Simulation summary

GaTi2LaC in No. 123; HSE06; magnetization M: 0.45 μ_B/atom